Simulation summary

ScYLa2O6 in No. 146
functional: PBEsol
hole mass (harmonic mean over directions): 1.507 m_e
shear modulus (Hill average): 47.48 GPa
Young's modulus (Hill average): 127.0 GPa
highest zone-centre vibration of the computed cell: 569.4 cm⁻¹
energy of mixing from LaYO3 and LaScO3 in the R-3 structure: 5.893 meV/atom
Poisson's ratio (Hill average): 0.338

KFr3Br2Cl2 in No. 65
functional: PBEsol
remark: doubtful
hole mass (harmonic mean over directions): 1.147 m_e

Au4RbCs3O4 in No. 44
functional: r2SCAN
remark: doubtful
hole mass (harmonic mean over directions): 5.050 m_e

Zr3HfSn4S12 in No. 6
functional: PBEsol
hole mass (harmonic mean over directions): 0.617 m_e
energy of mixing from SnZrS3 and SnHfS3 in the Pnma structure: 0.090 meV/atom